First-principles data

cubic Mg$_4$Te$_3$Se (No. 221) was studied in M06-SX, where its optical transition energy (median) equals 5.549 eV.

Within revTPSS, orthorhombic GeSeTe (No. 24) is found to have an optical transition energy (median) of 3.602 eV.